Simulation summary

At the hybrid DFT (HSE06) level, Cl on the O site (Cl_O) in tetragonal spinel CuRh2O4 (1 out of 16) shows a density of states within about 0.4 eV of the Fermi energy of 0.102 states/eV per atom, a spin polarization near EF of -99.97 %, a net spin magnetisation per cell of 3 Bohr magnetons and a largest local magnetic moment (spin contribution) of 0.694 Bohr magnetons.

At the r2SCAN+rVV10 level, a neutral S monovacancy (V_S) (site 2 of 2) in K2Mn3S4 (space group P2/c) (36-atom simulation cell, with respect to the elemental phases) (remark: not the ground state) shows a ΔEf of 3.9 eV.

According to DFT (PBEsol), a neutral Co monovacancy (V_Co) (next to 4 Co, 4 Rh and 4 W) in TiWRh3Co3 (space group P-4m2) (32-atom simulation cell, with respect to the elemental phases) has a ΔEf of 2.5 eV.

According to r2SCAN+D3(BJ), CdHg2S3 (space group C2) has a computed largest energy gap near the Fermi level of 1.665 eV and a computed occupied-unoccupied gap of 1.665 eV.

At the PET-OMat-S (machine-learned potential) level, NbRuNiAl (space group F-43m) shows a C11 of 194.4 GPa, a C12 of 195.3 GPa and a C44 of 78.38 GPa.

According to hybrid DFT (HSE06), the (0001) Y2Pd6B surface (space group R-3m) (thickness t = 18.5 Å) (remark: doubtful: it includes the strain energy of another functional's geometry) has a surface formation energy of 1.3 J/m².

According to r2SCAN+rVV10, MoVSe2Te2 (space group P3m1) has an a-axis length of 3.447 Å and a c of 13.50 Å.

According to HSE12, the (001) Au2CuSn4 surface (space group C2/m) (thickness t = 5.9 Å) has a density of states within about 0.2 eV of the Fermi energy of 0.327 states/eV per atom.

According to HSE12s, TiTaNbMo6 (space group Fmm2) has a computed band gap Eg of 0.0 eV.

At the vdW-DF2 level, vanadium on the Ta site in TaWMo3 (space group I4mm) (20% V substitution) shows a density of states within about 0.4 eV of the Fermi energy of 0.491 states/eV per atom.

At the DFT (PBEsol) level, Nd2Ni2Al (space group Immm) shows a lattice parameter b of 5.289 Å, a mass density of 7.674 g/cm3 and an average nearest-neighbor distance ⟨dNN⟩ of 2.661 Å.

According to hybrid DFT (HSE06), neutral antisite Cu on the Ag sublattice (Cu_Ag) in Ag2CuSnSe4 (space group I-42m) (simulation box of 32 atoms) has a density of states within about 0.4 eV of the Fermi energy of 0.432 states/eV per atom.

According to DFT (r2SCAN), a neutral Cd monovacancy (V_Cd) (site 1 of 3) in Cd3InAlO6 (space group R3m) (simulation box of 33 atoms) has a net spin magnetisation per cell of 2 Bohr magnetons and a largest local magnetic moment (spin contribution) of 0.475 Bohr magnetons.

According to DFT (r2SCAN), neutral antisite Ir on the Mg sublattice (Ir_Mg) (next to 2 Ir and 7 Mg) in Mg6Ir (space group Cmcm) (simulation box of 42 atoms) has a density of states within about 0.4 eV of the Fermi energy of 0.432 states/eV per atom.

At the hybrid DFT (HSE06) level, a neutral Se monovacancy (V_Se) (site 4 of 4) in NbWMo2Se8 (space group Imm2) (24-atom simulation cell, with respect to the elemental phases) (remark: doubtful: it includes the strain energy of another functional's geometry) shows a ΔEf of 2.8 eV.

At the DFT (PBEsol) level, the (0001) surface of TmH3 (space group P63/mmc) (12.8 Å film) shows a density of states within about 0.2 eV of the Fermi energy of 1.870 states/eV per atom, a spin polarization near EF of -96.16 % and a largest local magnetic moment (spin contribution) of 1.668 Bohr magnetons.

According to DFT (r2SCAN), neutral antisite Sb on the Te sublattice (Sb_Te) (3-fold site) in a sheet of Bi2Sb2Se3Te3 (simulation box of 20 atoms) (remark: doubtful) has an electron affinity (EA) of 5.1 eV.

At the HISS level, neutral antisite Rh on the Cu sublattice (Rh_Cu) in CuRhF6 (space group P-31c) (simulation box of 48 atoms) shows a computed largest energy gap near the Fermi level of 1.716 eV, a computed occupied-unoccupied gap of 1.716 eV, a net spin magnetisation per cell of 10 Bohr magnetons and a largest local magnetic moment (spin contribution) of 1.283 Bohr magnetons.

At the MS2 level, Ru on the Nb site (Ru_Nb) in D022 NbAl3 (1 out of 9) (remark: doubtful: it includes the strain energy of another functional's geometry) shows a substitution energy E_sub of 0.7 eV.

According to optB88-vdW, the (110) ordered Hf1.5Zr0.5Pd surface (space group P4mm) (thickness t = 4.6 Å) has a work function of 3.6 eV.

According to DFT (r2SCAN), a neutral Te monovacancy (V_Te) in Sc3Sb2Te (space group P6_3/mmc) (simulation box of 48 atoms) has a density of states within about 0.4 eV of the Fermi energy of 0.436 states/eV per atom.

At the BEEF-vdW level, BeAg2GeTe4 (space group Fmm2) shows a density of states within about 0.4 eV of the Fermi energy of 0.403 states/eV per atom.

At the DFT (PBEsol) level, neutral antisite Sn on the Se sublattice (Sn_Se) (next to 2 Hf and 1 Sn) in a sheet of HfSn2S3Se3 (simulation box of 27 atoms) (remark: doubtful) shows an ionization potential of 5.4 eV.

According to MS-PBEl, Zn on the Ge site (Zn_Ge) in CoNi5Ge2 (space group Pbam) (1 out of 8) has a density of states within about 0.4 eV of the Fermi energy of 0.513 states/eV per atom, a spin polarization near EF of -27.12 %, a net spin magnetisation per cell of 7.819 Bohr magnetons and a largest local magnetic moment (spin contribution) of 1.189 Bohr magnetons.